formula, method, remark, thermochemical threshold energy at 0 K [eV]
gas-phase dissociative electron attachment e⁻ + MoO2Cl(OMe) → MoO2(OMe) + Cl⁻, CCSD(T)//ωB97X-D3(BJ), not checked against measurements; some of this molecule's thresholds have a large triples correction, 0.77